Relaxed structures from a DFT study of these cases:
- bulk polar (Pca21) Hf0.5Zr0.5O2; ordered alloy, stress-free
- bulk fcc Pt; stress-free
- a shorted capacitor of polar (Pca21) Hf0.5Zr0.5O2 (111) between Pt(111) electrodes; 8 cation planes thick, ordered alloy, fcc Pt strained to fit the film, abrupt single-domain model

They can include metastable forms, forms that only their symmetry keeps from distorting, and reference structures, such as a clean host or a free molecule. Many lattices were held, and may come from another functional. Learned potentials proposed many of the starting structures, and made any amorphous part.

A periodic stack of film and electrode (16 Hf, 64 O, 35 Pt and 16 Zr atoms), relaxed in r2SCAN+rVV10 with its third lattice vector free:
131
Lattice="-3.4862 6.227 0 -7.2698 0 0 -1.9377 1.4019 36.0161" pbc="T T T"
Zr -5.603 2.702 0.015
Hf -2.101 2.762 0.17
O -3.843 1.529 0.54
O -9.467 4.841 0.931
O -7.422 2.564 0.998
O -4.528 6.146 1.699
O -5.029 3.232 1.984
O -7.259 5.742 2.114
O -2.295 2.729 2.309
O -5.901 0.685 2.789
Hf -3.957 1.54 2.778
Zr -7.699 1.623 2.888
Zr -9.099 4.784 3.004
Hf -5.588 4.872 3.083
O -7.356 3.634 3.531
O -2.164 0.719 3.817
O -3.655 4.624 3.894
O -4.513 2.036 4.667
O -8.511 5.356 4.983
O -7.253 1.639 5.086
O -5.776 4.848 5.221
O -2.118 2.813 5.701
Hf -7.438 3.662 5.741
Zr -3.928 3.735 5.843
Zr -1.83 0.686 5.93
Hf -5.586 0.769 6.035
O -3.591 5.748 6.466
O -5.648 2.857 6.778
O -3.639 0.524 6.853
O -8.003 4.154 7.628
O -1.24 1.255 7.917
O -3.466 3.757 8.031
O -5.776 0.741 8.166
O -5.604 4.932 8.659
Hf -3.659 5.785 8.684
Zr -7.414 5.856 8.795
Zr -5.314 2.807 8.886
Hf -9.071 2.888 8.987
O -3.591 1.642 9.42
O -9.14 4.979 9.73
O -7.125 2.64 9.803
O -4.221 6.277 10.572
O -4.725 3.375 10.87
O -6.953 5.876 10.981
O -1.992 2.862 11.117
O -5.602 0.826 11.608
Hf -3.658 1.677 11.635
Zr -7.413 1.749 11.742
Zr -8.802 4.926 11.836
Hf -5.287 5.008 11.939
O -7.075 3.763 12.37
O -1.871 0.871 12.675
O -3.342 4.768 12.754
O -4.222 2.171 13.525
O -8.204 5.502 13.819
O -6.95 1.769 13.925
O -5.479 4.981 14.072
O -9.088 2.955 14.527
Hf -7.147 3.796 14.586
Zr -3.63 3.866 14.697
Zr -1.532 0.827 14.778
Hf -5.286 0.904 14.883
O -10.559 5.882 15.317
O -5.363 2.989 15.636
O -3.339 0.67 15.71
O -7.728 4.302 16.474
O -8.181 1.428 16.724
O -3.157 3.869 16.87
O -5.465 0.874 17.025
O -5.306 5.063 17.486
Hf -10.633 5.92 17.51
Zr -7.128 5.974 17.632
Zr -5.001 2.932 17.735
Hf -8.752 3.01 17.863
O -3.243 1.767 18.297
O -8.879 5.114 18.606
O -6.804 2.832 18.664
O -11.304 6.559 19.299
O -4.285 3.581 19.662
O -6.701 5.99 19.79
O -8.929 3.03 20.033
O -5.257 1.077 20.361
Hf -3.359 1.822 20.471
Zr -7.126 1.835 20.636
Zr -8.441 5.055 20.686
Hf -5.003 5.142 20.68
O -6.645 3.897 21.145
O -1.67 0.929 21.439
O -10.35 5.426 21.391
Pt -3.837 2.616 23.183
Pt -7.884 6.194 23.317
Pt -6.43 1.741 23.43
Pt -8.499 3.519 23.413
Pt -5.891 4.348 23.409
Pt -10.475 5.295 23.463
Pt -5.305 7.113 23.499
Pt -2.73 1.81 25.817
Pt -4.763 3.59 25.833
Pt -9.424 4.487 25.837
Pt -6.805 5.369 25.829
Pt -11.45 6.259 25.824
Pt -7.371 2.702 25.866
Pt -8.815 7.159 25.854
Pt -6.314 1.845 28.242
Pt -3.719 2.749 28.212
Pt -8.37 3.635 28.208
Pt -10.391 5.411 28.192
Pt -7.741 6.287 28.217
Pt -5.147 7.183 28.205
Pt -5.736 4.506 28.289
Pt -2.652 1.898 30.554
Pt -7.299 2.76 30.587
Pt -9.326 4.556 30.573
Pt -6.712 5.44 30.618
Pt -11.353 6.312 30.558
Pt -8.746 7.221 30.589
Pt -4.686 3.647 30.729
Pt -10.277 5.479 32.911
Pt -12.298 7.301 32.927
Pt -3.608 2.786 33.038
Pt -8.219 3.705 32.999
Pt -7.677 6.366 32.988
Pt -6.21 1.917 33.079
Pt -5.63 4.606 33.087
O -10.259 5.439 34.926
O -3.439 2.538 35.117
O -5.697 5.086 35.219
O -7.994 2.112 35.548
O -7.866 6.23 35.754
Hf -5.907 7.118 35.834
Zr -9.736 7.143 35.995
